Calculated properties

When C_i–Sn_Si in silicon-I (charge -1, spin 1/2, about Cs symmetry, nucleus: Si with 4 Si at 2.35 to 2.36 Å, 4.17 Å from the atom with the most spin) is calculated with r2SCAN on HSE06 geometries (remark: probably depends on the cell's size), the Voronoi atomic spin population ρ is 0.002 electrons.